Within HSE06 on r²SCAN geometries, an O atom (bonded to 3 In and 1 Zn at 1.94 to 2.47 Å) in amorphous In-Zn oxide (In:Zn = 1:2) (defect-free, quenched sample 7) (remark: such values missed their lab check; a learned potential made the glass) is found to have a quadrupole coupling C_Q of ¹⁷O of 2.97 MHz.

Within LAK on r²SCAN geometries, an O atom (bonded to 2 In and 2 Zn; 2.90 Å from the defect) at interstitial H (charge +1; as a hydroxyl; nearest metals In at 2.5 Å, Zn at 2.6 Å, In at 2.6 Å, Zn at 2.7 Å and Zn at 2.8 Å) in a-In–Ga–Zn–O with cation ratio In:Ga:Zn = 2:1:3 (remark: such values missed their lab check; a learned potential made the glass) is found to have a quadrupole coupling C_Q of ¹⁷O of 2.47 MHz.

Within HSE06 on r²SCAN geometries, an O atom (bonded to 2 Ga; to 2 Ga and 1 Zn without the defect; 1.68 Å from the defect) at interstitial H (charge -1; as a hydroxyl; nearest metals Zn at 2.4 Å, Zn at 2.4 Å, Ga at 2.6 Å, In at 2.7 Å and Ga at 3.0 Å) in a-In–Ga–Zn–O with cation ratio In:Ga:Zn = 1:3:6 (remark: such values missed their lab check; a learned potential made the glass; metals trap two of the electrons, and in HSE06 such forms are almost never as stable as charge +1; includes a lasting rearrangement of the glass) is found to have a quadrupole coupling C_Q of ¹⁷O of -5.06 MHz.

Within LAK on r²SCAN geometries, an O atom (bonded to 2 In and 1 Ga; 3.32 Å from the defect) at an O vacancy holding one H (charge -1; as H on metal; the missing O was bonded to 2 In and 1 Ga; nearest metals In at 1.6 Å, Ga at 2.4 Å, In at 2.4 Å, Ga at 2.8 Å and Zn at 3.1 Å) in a-In–Ga–Zn–O with cation ratio In:Ga:Zn = 2:3:1 (remark: such values missed their lab check; a learned potential made the glass; metals trap two of the electrons, and in HSE06 such forms are almost never as stable as charge +1) is found to have a quadrupole coupling C_Q of ¹⁷O of 3.98 MHz.

Within r²SCAN, an O atom (bonded to 3 In and 1 Zn; 3.62 Å from the defect) at interstitial H (charge +1; as a hydroxyl; nearest metals In at 2.6 Å, In at 2.7 Å, In at 2.7 Å, In at 2.8 Å and In at 2.9 Å) in non-crystalline In-Zn oxide of metal composition In:Zn = 1:1 (remark: such values missed their lab check; a learned potential made the glass; the sign means little, as η is near 1) is found to have a quadrupole coupling C_Q of ¹⁷O of -2.36 MHz and a field-gradient asymmetry η of 0.96.

An O atom (bonded to 1 In, 1 Ga and 1 Zn; 2.85 Å from the defect) at interstitial H (charge -1; as H on metal; nearest metals Ga at 1.6 Å, In at 2.1 Å, Zn at 2.9 Å, Zn at 3.4 Å and Zn at 3.4 Å) in a-In–Ga–Zn–O with cation ratio In:Ga:Zn = 1:2:1 was studied in r²SCAN (remark: such values missed their lab check; a learned potential made the glass; usually not the lowest form at this charge; includes a lasting rearrangement of the glass), where its quadrupole coupling C_Q of ¹⁷O equals 5.11 MHz and its field-gradient asymmetry η equals 0.54.

Within LAK on r²SCAN geometries, an O atom (bonded to 2 In and 1 Ga; 3.94 Å from the defect) at an O vacancy with one H 3.7 Å away (charge -1; as H on metal; the missing O was bonded to 2 In and 2 Zn; the metals nearest to the vacant site are Zn at 1.8 Å, In at 2.0 Å, Zn at 2.3 Å, In at 2.7 Å and In at 3.4 Å) in a-In–Ga–Zn–O with cation ratio In:Ga:Zn = 5:1:6 (remark: such values missed their lab check; a learned potential made the glass; it may ionize in a larger cell; metals trap two of the electrons, and in HSE06 such forms are almost never as stable as charge +1) is found to have a quadrupole coupling C_Q of ¹⁷O of 3.05 MHz.

An O atom (bonded to 1 In, 1 Ga and 2 Zn; 3.62 Å from the defect) at interstitial H (charge +1; as a hydroxyl; nearest metals Zn at 2.3 Å, Zn at 2.4 Å, Zn at 2.6 Å, In at 2.8 Å and Zn at 3.0 Å) in a-In–Ga–Zn–O with cation ratio In:Ga:Zn = 5:1:3 was studied in r²SCAN (remark: such values missed their lab check; a learned potential made the glass), where its quadrupole coupling C_Q of ¹⁷O equals -3.99 MHz and its field-gradient asymmetry η equals 0.27.

Within r²SCAN, an O atom (bonded to 1 In and 3 Ga; to 3 Ga without the defect; 3.34 Å from the defect) at an O vacancy with one H 3.3 Å away (charge -1; as H on metal; the missing O was bonded to 1 In and 2 Ga; the metals nearest to the vacant site are In at 1.5 Å, Ga at 1.7 Å, Ga at 2.7 Å, Ga at 3.5 Å and In at 3.7 Å) in amorphous In-Ga oxide (In:Ga = 1:1) (remark: such values missed their lab check; a learned potential made the glass; metals trap two of the electrons, and in HSE06 such forms are almost never as stable as charge +1) is found to have a quadrupole coupling C_Q of ¹⁷O of 2.09 MHz and a field-gradient asymmetry η of 0.56.

Within LAK on r²SCAN geometries, an O atom (bonded to 2 Ga and 1 Zn; 2.66 Å from the defect) at an O vacancy (charge 0; the missing O was bonded to 2 Ga and 1 Zn; nearest metals Ga at 1.2 Å, Ga at 1.6 Å, Zn at 2.5 Å, Ga at 3.1 Å and Ga at 3.3 Å) in non-crystalline Ga-Zn oxide of metal composition Ga:Zn = 5:1 (remark: such values missed their lab check; a learned potential made the glass) is found to have a quadrupole coupling C_Q of ¹⁷O of -2.71 MHz.

An O atom (bonded to 3 Ga at 1.87 to 2.04 Å) in amorphous In-Ga oxide (In:Ga = 1:2) (defect-free, quenched sample 4) was studied in r²SCAN (remark: such values missed their lab check; a learned potential made the glass), where its quadrupole coupling C_Q of ¹⁷O equals 6.06 MHz and its field-gradient asymmetry η equals 0.44.

Within HSE06 on r²SCAN geometries, an O atom (bonded to 4 Zn at 1.90 to 1.97 Å) in non-crystalline Ga-Zn oxide of metal composition Ga:Zn = 1:5 (non-defective cell, melt-quench realization 5) (remark: such values missed their lab check; a learned potential made the glass) is found to have a quadrupole coupling C_Q of ¹⁷O of -1.63 MHz.

An O atom (bonded to 2 Ga and 1 Zn; 2.66 Å from the defect) at an O vacancy with one H 3.6 Å away (charge -1; as H on metal; the missing O was bonded to 2 Ga and 1 Zn; the metals nearest to the vacant site are Ga at 1.5 Å, Ga at 1.6 Å, Zn at 2.1 Å, Ga at 3.2 Å and Ga at 3.2 Å) in non-crystalline Ga-Zn oxide of metal composition Ga:Zn = 2:1 was studied in r²SCAN (remark: such values missed their lab check; a learned potential made the glass; metals trap two of the electrons; includes a lasting rearrangement of the glass), where its quadrupole coupling C_Q of ¹⁷O equals 4.67 MHz and its field-gradient asymmetry η equals 0.74.

An O atom (bonded to 3 Ga; 3.07 Å from the defect) at an O vacancy (charge 0; the missing O was bonded to 2 In and 1 Ga; nearest metals In at 1.7 Å, In at 1.9 Å, Ga at 2.6 Å, Ga at 3.1 Å and Ga at 3.4 Å) in a-In–Ga–Zn–O with cation ratio In:Ga:Zn = 3:2:1 was studied in HSE06 on r²SCAN geometries (remark: such values missed their lab check; a learned potential made the glass), where its quadrupole coupling C_Q of ¹⁷O equals 5.29 MHz.

An O atom (bonded to 2 Ga and 1 Zn; 2.50 Å from the defect) at an O vacancy holding one H (charge -1; as H on metal; the missing O was bonded to 2 Ga and 1 Zn; nearest metals Ga at 1.5 Å, Ga at 1.5 Å, Zn at 2.1 Å, Zn at 3.5 Å and Zn at 3.6 Å) in a-In–Ga–Zn–O with cation ratio In:Ga:Zn = 1:4:1 was studied in r²SCAN (remark: such values missed their lab check; a learned potential made the glass; metals trap two of the electrons, and in HSE06 such forms are almost never as stable as charge +1), where its quadrupole coupling C_Q of ¹⁷O equals 5.56 MHz and its field-gradient asymmetry η equals 0.80.

An O atom (bonded to 3 Ga; 2.67 Å from the defect) at an O vacancy (charge +2; the missing O was bonded to 3 Ga; nearest metals Ga at 2.2 Å, Ga at 2.3 Å, Ga at 2.3 Å, Ga at 3.4 Å and In at 3.4 Å) in non-crystalline In-Ga oxide of metal composition In:Ga = 1:5 was studied in LAK on r²SCAN geometries (remark: such values missed their lab check; a learned potential made the glass), where its quadrupole coupling C_Q of ¹⁷O equals 5.55 MHz.